Compound & Space group & Functional & Remark & Result & measured \\
\hline
K2PbBe2F8 & R-3m & r2SCAN & - & volumetric mass density 4.39 g/cc; decomposition energy (negative if stable) -11 meV atom⁻¹; cohesive energy 4.69 eV per atom & density 4.29 g/cm³ (palmierite type, X-ray diffraction) \\
InTaS$_{2}$ & R$\bar{3}$m, rhombohedral & r2SCAN & - & magnetization M 0.00 μB/atom & - \\
Li$_{3}$AlP$_{2}$ & Cmce, orthorhombic & r2SCAN & - & volumetric mass density 1.86 g/cc; decomposition energy (negative if stable) -83 meV atom⁻¹; cohesive energy 3.38 eV per atom & Li3AlP2 (orthorhombic CaF2 superstructure, Ibca): density 1.9 g/cm³ (pycnometry) \\
Li$_{2}$HgO$_{2}$ & I4/mmm, tetragonal & r2SCAN+rVV10 & - & V/N 11.3 Å^3/atom & - \\
GaAs doped to 10^20.35 cm⁻³ with beryllium and grown at 600 °C with the anion chemical potential a fraction 0.5 of the way from the anion-poor to the anion-rich limit & - & VASP (PBEsol with hybrid band edges) & - & common logarithm of the number of holes per cubic centimeter 19.85; supersaturation expressed as a chemical potential difference 0.160 eV & - \\
GaAs with 1×10¹³ cm⁻³ Si at +0.3% strain & - & VASP (PBEsol) & the next with an even envelope & energy separation to the next level 9.90 meV & - \\
tetragonal RbNdTe4 & P4/nbm, no. 125 & r2SCAN+rVV10 & - & E$_{form}$ -1.15 eV per atom & - \\
GaN: GaN with 1 C and 3 F added, in charge state −1, structure d5d169 & - & our DFT code (PBEsol) & - & energy referenced to the starting point -1.67 eV & - \\
cation-first GaIn$_{3}$AsSb$_{3}$/InAs interface with InAs under +0% strain & - & VASP (PBE) & positive if it keeps its carrier in the second material & ΔE$_{v}$ -0.548 eV; conduction band edge discontinuity at the interface 0.382 eV & - \\
PbLaOSe$_{2}$ & P4/nmm, tetragonal & a learned potential, which relaxed it where DFT didn't & - & MLIP equilibrium volume V$_{0}$ 24.42 Å^3/atom; formation energy from geometry optimization with a machine learning interatomic potential alone -1.823 eV per atom; distance to the convex hull for the structure optimised solely with a machine-learnt potential 124 meV atom⁻¹ & - \\
Cr5Ge3 & I4/mcm & r2SCAN & - & volumetric mass density 6.74 g/cc; decomposition energy (negative if stable) -12 meV atom⁻¹; cohesive energy 3.65 eV per atom; density of states at the Fermi level 0.62 per eV per atom & - \\
(103)-oriented Hf$_{2}$Au surface & I4/mmm, tetragonal & r2SCAN & - & E$_{surf}$ 1.80 J m-2 & - \\
Nb6VS8 & P2/m & r2SCAN & - & decomposition energy (negative if stable) 39 meV atom⁻¹; density of states at the Fermi level 0.34 per eV per atom & - \\
sodium orthotitanate (Na$_{4}$TiO$_{4}$) & P$\bar{1}$, triclinic & r2SCAN & - & volumetric mass density 2.70 g/cc; decomposition energy (negative if stable) -63 meV atom⁻¹; cohesive energy 4.57 eV per atom & - \\
Pd on Pd(100) at −2% strain, at 358 K and 0.001 ML/s & - & VASP (PBE) & - & E$_{diff}$ (terrace) 0.698 eV; log₁₀(N$_{isl}$/cm⁻²) 12.32; fraction of the seed layer still exposed at 1 ML 32.7 %; fraction of atoms exchanged into the seed layer 0.0 % & - \\
rhombohedral NaBiF6 & R-3 & HSE06 & - & calculated E$_{g}$ (direct) 5.34 eV & - \\